crystal & system & method & remark & Bader charge of O (ground state) [e] & Bader charge of O (with the core hole, counting its charge) [e] \\
\hline
bare monoclinic HfO2(001) & surface O atom (bonded to 3 Hf; 2.7 Å below the adsorbate-free surface's top heavy atom) beside intact adsorbed Cl2, coverage 0.95 per nm² & r²SCAN on r²SCAN+rVV10 geometries & the surface is metastable, as it has a lower form; partly dissociated, with a bond stretched by over 18%; at best metastable, as a reacted form is lower; a bond of the surface opens & -1.30 & -0.79 \\